1. amorphous indium-zinc oxide (2:1 In:Zn), O atom (bonded to 2 In and 1 Zn; 3.20 Å from the defect) at two interstitial H from a split H2 (charge 0; as one H on metal and a hydroxyl; the metals nearest to either H are Zn at 1.7 Å, In at 2.1 Å, In at 2.6 Å, In at 2.8 Å and In at 2.9 Å): DFT (r2SCAN) (remark: not checked against measurements; a learned potential made the glass; with the core hole its sign may differ) initial-state ΔBE(O 1s) vs. the O mean in the defect-free film -0.03 eV, initial-state O 1s core-level binding energy shift relative to the same atom in the defect-free structure 0.07 eV
2. fluorinated alpha-Al₂O₃(0001), 15.3 F/nm², reaction Al(SCH3)* + F* + CH3SH(g) → Al(SCH3)2* + HF(g) at a top Al atom (originally bonded to 3 O and 3 F), A = 1.37 nm² per surface cell: r²SCAN+rVV10 (remark: not checked against measurements; a state may be metastable) reaction energy of the ligand's uptake 2.01 eV
3. gas-phase ion-pair formation e⁻ + AuMe3(PMe3) → AuMe2(PMe3)⁺ + CH3⁻ + e⁻: CCSD(T)//ωB97X-D3(BJ) (remark: not checked against measurements) thermodynamic threshold energy at 0 K 8.27 eV
4. β-Si3N4(0001) with 6.0 NH2 and 6.0 NH per nm², band of the antisymmetric N-H stretch of weakly hydrogen-bonded NH2 bonded to Si (2 modes per cell) at the reacting site after the step N-H* + SiPh(OMe)3 → N-SiPh(OMe)2* + MeOH, 1.5 nm² cell: rev-vdW-DF2 (remark: not checked against measurements; the product may have lower forms) per-cell infrared absorption intensity for light polarized normal to the surface 16 km/mol
5. amorphous Ga-Zn oxide (Ga:Zn = 1:2), H atom (neighbours Ga at 1.62 Å (which has 3 O), Zn at 1.97 Å (3 O); nearest O at 2.73 and 2.78 Å) at an O vacancy holding two H (charge 0; as two H on metals; the missing O was bonded to 1 Ga and 3 Zn; nearest metals Ga at 1.8 Å, Zn at 2.1 Å, Zn at 2.2 Å, Zn at 3.1 Å and Zn at 3.2 Å): DFT (r2SCAN) (remark: such values missed their lab check, which had only other elements; a learned potential made the glass; includes a lasting rearrangement of the glass) quadrupolar coupling C_Q(²H) 0.069 MHz, EFG asymmetry parameter η 0.18
6. zinc-blende Si₀.₅Ge₀.₅, Oᵢ–B_Si, an ordered alloy, charge -1, C1 but nearly Cs symmetry, local vibrational mode: the 5th highest of 6, mainly a stretch of Ge-O: DFT (r2SCAN) (remark: the structure may be metastable in r2SCAN) fractional contribution to the mode kinetic energy from a Si neighbour 1.60 Å away from the O of the defect 0.49, KE(defect O)/KE(mode) 0.26, fractional contribution to the mode kinetic energy from a Ge neighbour 1.81 Å away from the O of the defect 0.18, vibration angle of the defect's O atom from a ⟨110⟩ direction 13 deg
7. amorphous multicomponent oxide with In, Ga and Zn cations in a mole ratio of 1:3:2, Zn atom (bonded to 4 O; 3.59 Å from the defect) at an O vacancy with one H 3.6 Å away (charge -1; as H on metal; the missing O was bonded to 1 Ga and 3 Zn; the metals nearest to the vacant site are Zn at 1.2 Å, Ga at 1.6 Å, Zn at 2.4 Å, Ga at 3.0 Å and Ga at 3.5 Å): HSE06 on r²SCAN geometries (remark: such values missed their lab check; a learned potential made the glass; metals trap two of the electrons, and in HSE06 such forms are almost never as stable as charge +1) C_Q(⁶⁷Zn) 15.0 MHz
8. the aqueous conversion of [Hf(C3H6NO3)(OH)3(H2O)] (octahedral, singlet, ligand bound by 1 alcohol O and 1 carboxyl O, protonated at amine N) to [Hf(C3H7NO3)(OH)4(H2O)] (octahedral, singlet, ligand bound by 1 carboxyl O, protonated at alcohol O and amine N), balanced by liquid water; ligand, in any protonation state: L-serinate: ωB97M-V/SMD//B3LYP-D4 with 12 explicit outer waters and a learned potential's vibrations (remark: not checked against measurements; unsure by about 10 kJ/mol) standard-state Gibbs free energy change (25 °C) 25.0 kJ/mol
9. baddeleyite-type hafnium(IV) oxide, Vac_O–Vac_O, on O bonded to 4 Hf at 2.20 Å on average and O bonded to 4 Hf at 2.20 Å on average, magnetization 1 μB per cell at charge -1 and 0 μB per cell at charge -2: hybrid DFT (HSE06) (remark: the spin is unsure) (2-/-) charge transition level above the VBM 5.31 eV, (2-/-) charge transition level below the CBM 0.40 eV
10. atomic neon (one atom) on freestanding 1L 1H-WSe₂ with one vacancy in the top Se sublayer, at the top of the permeation barrier: r²SCAN+rVV10 (remark: bonds of the sheet break open; new bonds form within the sheet) max. harmonic vib. freq. of the guest (frozen host) 395 cm^-1, frozen-sheet ν̃_harm of the 2nd highest guest mode 232 cm^-1, imaginary frequency ν_i of the reaction-coordinate mode (fixed membrane) 143 cm^-1
11. a free-standing (101) film of 6 cation layers cut from tetragonal (P42/nmc) HfO2, indexed on a 3.6 × 3.6 × 5.2 Å cell, with 2 H2O taken up on each face, doped with 1 Si for Hf per 45 Å² cell, dopants in the middle layers: r²SCAN on r²SCAN+rVV10 geometries (remark: not checked against measurements; sensitive to the arrangement of H; its sign can depend on which middle layer the dopants took) change with doping in E_vac(high) − E_vac(low), with high and low denoting the faces as ranked before doping -0.16 eV
12. clean Al(111) surface, surface Al atom (bonded to 8 Al, and to Ru of the adsorbate; 0.2 Å above the adsorbate-free surface's top heavy atom) beside the adsorbed product of the step RuCp2 → Ru(C5H5)* + C5H5*, adsorbate coverage of 0.91 per nm²: RPBE ΔSCF on r²SCAN+rVV10 geometries (remark: its lab check passed, but had no case like this; the product may have lower forms) BE(Al 2p3/2) relative to the Fermi edge with single-line experimental calibration 72.82 eV, XPS chemical shift of Al 2p3/2 from the substrate component 0.17 eV
13. In diffusion in bulk hcp Ru: DFT (r2SCAN) (remark: this method missed its lab check) activation energy for migration of the In–vacancy pair on Ru sites 2.47 eV
14. clean Mo(110) surface after addition of 3.6 F/nm², recoil ejection of Mo from the surface, outward normal kick, Mo site with 10 Mo-Mo and 1 Mo-F bonds to the surface, 1.43 Å down from the uppermost atom, 0.84 nm² surface cell at 0 K: r²SCAN+rVV10 on r²SCAN geometries (remark: the same calculation in r2SCAN missed its lab check on differences between elements' cohesive energies) frozen-geometry removal energy E_rem of neutral Mo 7.58 eV
15. amorphous indium-gallium oxide (3:1 In:Ga), O atom (bonded to 2 In and 1 Ga; 3.61 Å from the defect) at interstitial H (charge -1; as a hydroxyl; nearest metals Ga at 2.3 Å, In at 2.7 Å, In at 2.8 Å, In at 2.9 Å and In at 3.1 Å): HSE06 on r²SCAN geometries (remark: such values missed their lab check; a learned potential made the glass; metals trap two of the electrons, and in HSE06 such forms are almost never as stable as charge +1; includes a lasting rearrangement of the glass) C_Q(¹⁷O) 5.14 MHz
16. Ga dangling bond back-bonded to three As atoms near the HfO₂/GaAs(110) interface, 1.0 Å into the GaAs from interface 2, the lower (110) face of GaAs against HfO2, total charge 0, reaction: Ga• + H2O → Ga-OH + H: DFT (r2SCAN) (remark: one path at one site in one model; the released atom ends up bonded, not free; the reactants have a lower arrangement; only H's modes are counted; not checked against measurements) forward-barrier shift from zero-point motion with hydrogen -0.194 eV, ZPE correction to E_a,fwd with D in place of H -0.137 eV, zero-point energy correction to the reverse barrier for hydrogen -0.082 eV, ΔZPE of the reverse barrier with deuterium -0.058 eV, change in reaction energy due to zero-point energy, for hydrogen -0.111 eV, ΔZPE of reaction for D -0.079 eV
17. amorphous indium-zinc oxide (1:5 In:Zn), O atom (bonded to 3 Zn; 2.81 Å from the defect) at an O vacancy holding one H (charge +1; as H on metal; the missing O was bonded to 4 Zn; nearest metals Zn at 1.9 Å, Zn at 2.0 Å, Zn at 2.1 Å, Zn at 2.1 Å and Zn at 3.5 Å): DFT (r2SCAN) (remark: not checked against measurements; a learned potential made the glass; without the cell's charged background, about 0.2 eV higher per unit of positive charge; with the core hole its sign may differ) initial-state ΔBE(O 1s) vs. the O mean in the defect-free film -0.15 eV, initial-state O 1s core-level binding energy shift relative to the same atom in the defect-free structure 0.33 eV
18. one Ni adatom on the Ti(0001) surface biaxially compressed by 3%: DFT (PBEsol) (remark: not checked against measurements; probably depends on the cell's size; the program warned about an electronic state; the clean slab's structure differs between functionals) hopping barrier along the easiest diffusion direction 0.186 eV
19. amorphous SiO₂ with 4.1 OH/nm², band of the symmetric C-H stretch of CH3 bonded to N (2 modes per cell) at the reacting site before the step O-H* + (O)2Hf(C5H5)(NMe2)* → (O)3Hf(C5H5)* + HNMe2 (earlier: HfCp(NMe2)3 binds at O-H and loses NMe2 as HNMe2, then the grafted group loses NMe2 as HNMe2 to another O-H), A_cell = 1.5 nm²: rev-vdW-DF2 (remark: one small patch, and a learned potential made the glass) average length of the bonds undergoing the stretching vibration 1.109 angstrom
20. amorphous multicomponent oxide with In, Ga and Zn cations in a mole ratio of 1:1:4, Zn atom (with a share of the trapped electrons; neighbours O at 2.00, 2.07, 2.14 and 2.25 Å; nearest metal In at 2.65 Å; 2.74 Å from the defect) at interstitial H (charge -1; as a hydroxyl; nearest metals Ga at 2.4 Å, Ga at 2.6 Å, Ga at 2.6 Å, Zn at 2.7 Å and Zn at 2.8 Å): DFT (r2SCAN) (remark: not checked against measurements; a learned potential made the glass; it may ionize in a larger cell; metals trap two of the electrons, and in HSE06 such forms are almost never as stable as charge +1; includes a lasting rearrangement of the glass; without the cell's charged background, about 0.2 eV higher per unit of positive charge; with the core hole its sign may differ) initial-state ΔBE(Zn 1s) vs. the Zn mean in the defect-free film 0.97 eV, initial-state Zn 1s core-level binding energy shift relative to the same atom in the defect-free structure 0.86 eV
21. non-crystalline In₂O₃, In atom (with a share of the trapped electrons; neighbours O at 2.15, 2.15, 2.18, 2.21 and 2.45 Å; nearest metal In at 2.86 Å; 2.67 Å from the defect) at interstitial H (charge -1; as a hydroxyl; nearest metals In at 2.4 Å, In at 2.5 Å, In at 2.7 Å, In at 2.9 Å and In at 2.9 Å): LAK on r²SCAN geometries (remark: such values missed their lab check, which had only other elements; a learned potential made the glass; it may ionize in a larger cell; metals trap two of the electrons, and in HSE06 such forms are almost never as stable as charge +1; includes a lasting rearrangement of the glass) C_Q (e²qQ/h) of ¹¹⁵In 225 MHz, EFG asymmetry parameter η 0.23
22. fluorine interstitial in the subsurface region of Al₃Ti(110) (Al-terminated), weakest-bound F at 5.7 atoms/nm² (4/cell), most stable site at 2.15–5 Å depth, others still adsorbed: BEEF-vdW on rescaled rev-vdW-DF2 geometries (remark: the same calculation in rev-vdW-DF2 missed its lab check on pure metals) energy difference ΔE with respect to F at the surface adsorption site 2.55 eV
23. gas-phase adduct of ReCl₅ with HCOOH preceding protonolysis to Re(HCOO)Cl₄ and HCl, S = 1: ωB97X-V distance between the H and Cl atoms that become bonded in the reaction 1.99 angstrom, hydrogen-chlorine bond order from Mayer analysis for the bond that the reaction forms 0.19
24. near-interfacial V_O in an amorphous HfO₂/Al₂O₃ bilayer, both layers amorphous, 4.1 Å deep in the a-HfO₂ layer measured from interface 1, bonded to 3 Hf: HISS (remark: one site in one model; the same calculation in HSE06 missed its lab check) effective correlation energy U (negative for negative-U behavior), charge state 0 1.52 eV, effective correlation energy U (negative for negative-U behavior), charge state -1 0.17 eV